At the r²SCAN level, the (100) surface of WTiO4 (space group I-4m2) (3.9 Å film) shows an electronic DOS in a window of about ±0.2 eV centered on the Fermi energy of 0.457 states/eV per atom. According to LDA, CuSn3O4 (space group Pmm2) has an electronic DOS in a window of about ±0.2 eV centered on the Fermi energy of 0.231 states/eV per atom. According to PBEsol, the W6C5(110) surface (space group C2/m) (t_film = 13.1 Å) has an electronic DOS in a window of about ±0.2 eV centered on the Fermi energy of 0.390 states/eV per atom. According to r²SCAN, the Ni3Al4(001) surface (space group C2/m) (t_film = 18.6 Å) has an electronic DOS in a window of about ±0.2 eV centered on the Fermi energy of 0.376 states/eV per atom. At the PBEsol level, the TiWNi4(100) surface (space group C2/m) (t_film = 7.7 Å) shows an electronic DOS in a window of about ±0.2 eV centered on the Fermi energy of 1.077 states/eV per atom. According to PBEsol, the B33 HfNi(010) surface (space group Cmcm) (t_film = 14.6 Å) has an electronic DOS in a window of about ±0.2 eV centered on the Fermi energy of 0.756 states/eV per atom. At the PBEsol level, the (010) surface of Y2Re2AlSb (space group Amm2) (6.3 Å film) shows an electronic DOS in a window of about ±0.2 eV centered on the Fermi energy of 0.727 states/eV per atom. According to vdW-DF-C09, Ta2VC3 (space group P-3m1) has an electronic DOS in a window of about ±0.2 eV centered on the Fermi energy of 0.400 states/eV per atom. At the LDA level, the MoRu(11-20) surface (space group P-6m2) (t_film = 6.9 Å) shows an electronic DOS in a window of about ±0.2 eV centered on the Fermi energy of 1.162 states/eV per atom. According to PBE, TiIrSi2 (space group Pmn2_1) has an electronic DOS in a window of about ±0.2 eV centered on the Fermi energy of 0.535 states/eV per atom. According to WC, the (010) surface of CoAgSn2 (space group Pmn21) (13.8 Å film) has an electronic DOS in a window of about ±0.2 eV centered on the Fermi energy of 0.675 states/eV per atom. At the PBEsol level, a slab cut parallel to the (100) plane of PdNi5 (slab thickness ca. 8 Å, Miller indices {110} in the underlying cubic lattice, Pt substitution at the outermost Ni positions) shows an electronic DOS in a window of about ±0.2 eV centered on the Fermi energy of 1.502 states/eV per atom, an electron spin polarization in an energy window around EF of -54.77 % and a largest single-site spin moment (m_max) of 0.802 μB. According to revPBE, the (100) surface of C54 TiGe2 (space group Fddd) (6.2 Å film) has an electronic DOS in a window of about ±0.2 eV centered on the Fermi energy of 0.847 states/eV per atom. According to PBEsol, the VTiTaC3(110) surface (space group I4mm) (t_film = 6.5 Å) has an electronic DOS in a window of about ±0.2 eV centered on the Fermi energy of 0.333 states/eV per atom. At the r²SCAN level, the ordered Hf0.8Zr0.2N(010) surface (space group Immm) (t_film = 6.8 Å) shows an electronic DOS in a window of about ±0.2 eV centered on the Fermi energy of 0.354 states/eV per atom. At the vdW-DF level, the (001) surface of CoCuTe4 (space group P21/c) (6.3 Å film) shows an electronic DOS in a window of about ±0.2 eV centered on the Fermi energy of 0.620 states/eV per atom. At the PBE level, the PtSeTe(11-20) surface (space group P3m1) (t_film = 7.8 Å) shows an electronic DOS in a window of about ±0.2 eV centered on the Fermi energy of 0.647 states/eV per atom. According to PBEsol, the InAlCTe(11-20) surface (space group R3m) (t_film = 5.3 Å) has an electronic DOS in a window of about ±0.2 eV centered on the Fermi energy of 0.614 states/eV per atom. According to PBEsol, the (100) surface of MnP-type IrSi (space group Pnma) (11.1 Å film) has an electronic DOS in a window of about ±0.2 eV centered on the Fermi energy of 0.642 states/eV per atom. According to LDA, an ultrathin sheet of HfPtS2Te2 (space group Pm) (N = 2 layers) has an electronic DOS in a window of about ±0.2 eV centered on the Fermi energy of 0.266 states/eV per atom. At the PBE level, the TiMoN2(10-10) surface (space group P-3m1) (t_film = 5.0 Å) shows an electronic DOS in a window of about ±0.2 eV centered on the Fermi energy of 0.524 states/eV per atom. According to WC, the LaAl4(100) surface (space group I4/mmm) (t_film = 6.5 Å) (remark: doubtful) has an electronic DOS in a window of about ±0.2 eV centered on the Fermi energy of 0.345 states/eV per atom. At the optB88-vdW level, SnMoS4 (space group Cm) shows an electronic DOS in a window of about ±0.2 eV centered on the Fermi energy of 0.336 states/eV per atom. At the LDA level, a slab cut parallel to the (001) plane of MnB (thickness ≈ 8 Å) shows an electronic DOS in a window of about ±0.2 eV centered on the Fermi energy of 0.748 states/eV per atom, an electron spin polarization in an energy window around EF of 31.17 % and a largest single-site spin moment (m_max) of 2.173 μB.